Q: What does DFT (r2SCAN) give for hexagonal LuAgO₂ in P6₃/mmc?
A: The volume is 16 Å^3/atom.